Q: What does r2SCAN give for Hf2ZrTaN (P4/mmm)?
A: The permittivity at 633 nm (ε1) is -1.2 and the permittivity at 633 nm (ε2) is 20.